DFT results

r2SCAN with spin-orbit coupling predicts that beta-arsenic(III) telluride has a signed inversion gap at the r2SCAN level (positive if normal, negative if inverted) of 0.39 eV.